zirconium hafnium carbide (ZrHf2C3) (P-3m1, #164) was studied in PBEsol, where its formation energy per atom equals -1.0 eV/atom.
Experimentally, VO2 (P42/mnm) has a formation enthalpy of -713 kJ/mol, or -2.46 eV/atom (tetragonal). Within PBEsol, VO2(R) (started as P21/c) (remark: doubtful: it includes the strain energy of another functional's geometry) is found to have a formation energy per atom of -2.4 eV/atom.